Q: What does r2SCAN shifted to the HSE06 gap give for KLi6TaO6 in R-3m, rhombohedral?
A: The refractive index at 589 nm (across c) is 1.82 and the refractive index at 589 nm (along c) is 1.78.

Task: estimate the r2SCAN shifted to the HSE06 gap result for Fr2BaAm2O7 in I4/mmm, tetragonal.
Answer: refractive index at 589 nm (across c) 2.23 and refractive index at 589 nm (along c) 2.28

Q: What does r2SCAN shifted to the HSE06 gap give for Na2CoH5 in P4/mmm, tetragonal?
A: The refractive index at 589 nm (across c) is 1.82 and the refractive index at 589 nm (along c) is 1.84.

Q: What does r2SCAN+rVV10 shifted to the HSE06 gap give for Li3PmHo2Te6 in C2/m, monoclinic?
A: The refractive index at 589 nm (perpendicular to the ab plane) is 3.01, the refractive index at 589 nm (along b) is 3.27 and the refractive index at 589 nm (along a) is 3.27.

Q: What does r2SCAN+rVV10 shifted to the HSE06 gap give for Rb3Ca2PaS6 in C2/m?
A: The refractive index at 589 nm (perpendicular to the ab plane) is 2.11, the refractive index at 589 nm (along b) is 2.18 and the refractive index at 589 nm (along a) is 2.18.

Task: estimate the r2SCAN+U shifted to the HSE06 gap result for Mg2NiSbO6 in P21/m.
Answer: refractive index at 589 nm (at 22° from a) 2.01, refractive index at 589 nm (at 27° from c) 2.81 and refractive index at 589 nm (along b) 3.36

Task: estimate the r2SCAN+rVV10 shifted to the HSE06 gap result for Pb3O2(SO4) in Cmcm, orthorhombic.
Answer: refractive index at 589 nm (along a) 2.03, refractive index at 589 nm (along b) 2.05 and refractive index at 589 nm (along c) 2.07

Q: What does r2SCAN+U shifted to the HSE06 gap give for TlGaUCl6 in P-31c?
A: The refractive index at 589 nm (across c) is 1.87 and the refractive index at 589 nm (along c) is 1.81.

Task: estimate the r2SCAN+rVV10 shifted to the HSE06 gap result for RbInAl2Cl8 in R-3.
Answer: refractive index at 589 nm (across c) 1.75 and refractive index at 589 nm (along c) 1.74

Q: What does r2SCAN shifted to the HSE06 gap give for BiRuO4 in Pc, monoclinic?
A: The refractive index at 589 nm (along b) is 3.26, the refractive index at 589 nm (nearly perpendicular to the bc plane) is 4.06 and the refractive index at 589 nm (at 4° from c) is 4.15.

Task: estimate the r2SCAN shifted to the HSE06 gap result for CrCmO4Cl in C2/m, monoclinic.
Answer: refractive index at 589 nm (along b) 2.17, refractive index at 589 nm (at 11° from c) 2.29 and refractive index at 589 nm (at 26° from a) 2.35

Q: What does r2SCAN shifted to the HSE06 gap give for PbYCuO3 in Cmcm, orthorhombic?
A: The refractive index at 589 nm (along a) is 2.55, the refractive index at 589 nm (along b) is 2.58 and the refractive index at 589 nm (along c) is 2.28.

Q: What does r2SCAN+rVV10 shifted to the HSE06 gap give for TlCuPaSe3 in Cmcm, orthorhombic?
A: The refractive index at 589 nm (along a) is 2.92, the refractive index at 589 nm (along b) is 2.68 and the refractive index at 589 nm (along c) is 2.90.

Q: What does r2SCAN+rVV10 shifted to the HSE06 gap give for Ba2Hf3Se8 in C2/m, monoclinic?
A: The refractive index at 589 nm (nearly perpendicular to the bc plane) is 2.78, the refractive index at 589 nm (at 5° from c) is 2.99 and the refractive index at 589 nm (along b) is 3.23.

Q: What does r2SCAN shifted to the HSE06 gap give for AgF3 in P6_122, hexagonal?
A: The refractive index at 589 nm (across c) is 2.58 and the refractive index at 589 nm (along c) is 3.30.

Task: estimate the r2SCAN+rVV10 shifted to the HSE06 gap result for C12H14CdN4O7S in Cc.
Answer: refractive index at 589 nm (at 14° from c) 1.68, refractive index at 589 nm (at 12° from a) 1.80 and refractive index at 589 nm (along b) 1.88